Q: What does PET-OMAD-S+D3(BJ) (machine-learned potential) give for rhombohedral ordered In0.25Ga0.25Al0.5N (No. 166) (uniaxial strain ∥ [0001]: -3%)?
A: The strain energy Es is 14.97 meV/atom and the stress along the uniaxial loading direction (positive for tension) is -16.60 GPa.

Task: estimate the PET-OMAD-S (machine-learned potential) result for monoclinic ordered AgScS1.5Se0.5 (No. 5) (ε_biax = -1% in the (001) plane).
Answer: strain energy Es 0.665 meV/atom and average of the two in-plane principal stresses (tension taken as positive) -0.434 GPa